Calculated properties

quartz-type GeO2, Ti on the Ge site, Δμi = 0 for all elements, relative to the elemental phases by HSE06 hybrid DFT (remark: not converged with the cell's size; a hybrid suits this metal reservoir poorly; not checked against measurements) → defect formation energy at mid-gap -4.20 eV, most stable charge state with the Fermi level at midgap 0.00 e, formation energy E_f of the defect with charge 0 for a Fermi level at the top of the valence band -4.20 eV
ClF3 adsorbed on Ge(100)-(2×1), with one H on each dimer atom, coverage 0.78 per nm², intact by HSE06-D3//r2SCAN+rVV10 (remark: not checked against measurements; at best metastable, as a reacted form is lower in r2SCAN+rVV10) → E_ads (negative for stable adsorption) -0.25 eV
one Sb atom on free-standing graphene with a divacancy whose 4 rim atoms each carry one H by rev-vdW-DF2 on r2SCAN+rVV10 geometries (remark: not checked against measurements) → permeation barrier across the sheet, referenced to the landing site 2.71 eV
bare W(110), isopropoxodimethylaluminium adsorbed on a full inhibitor layer of acetylacetone (enol) (bound by Hacac → C5H7O2* + ½ H2; 2.7 per nm²), 1.48 nm² cell by transition-state theory on optB88-vdW//r2SCAN+rVV10 (remark: not checked against measurements; with estimated vibrations) → Arrhenius parameter Ea of molecular desorption at 250 °C 0.59 eV, log10(k_des/s⁻¹) for molecular desorption at 150 °C 10.5, log10(k_des/s⁻¹) for molecular desorption at 250 °C 11.9, log10(k_des/s⁻¹) for molecular desorption at 350 °C 12.8